First-principles data

Calculations on an As vacancy with added 2 H near the interface of Al2O3 on As-terminated GaAs(001) (0.7 Å into the GaAs from interface 1, the upper As-terminated (001) face of GaAs against Al2O3) with HSE (remark: one site in one model; the defect moves or rebonds away from this site; includes a wider rearrangement of the stack; not checked against measurements) yield a binding energy (positive if bound) relative to 2 separate atoms of interstitial H 7.3 Å into the GaAs (Fermi level at the VBM of GaAs) of 3.00 eV.